crystal; space group; case; method; remark; substitutional energy [eV]
ordered Mg0.625Zn0.375O; I4/mmm; Cu incorporated on the Mg sublattice (site 2 of 2), 1 in 10; r2SCAN+D3(BJ)-ATM; -; 4.9
Cu9Al2Ge; P4/mmm; Sb incorporated on the Ge sublattice, 1 in 4; DFT-r2SCAN; -; 0.6
La2Cr2C3; C2/m; Cu substituting for Cr, 1 in 8; DFT (LDA); doubtful: it includes the strain energy of another functional's geometry; 1.5
HfZr2NbN4; P2/m; Cl incorporated on the N sublattice (next to 2 Hf, 1 Nb and 3 Zr), 1 in 16; SevenNet-0 (machine-learned potential); -; 3.2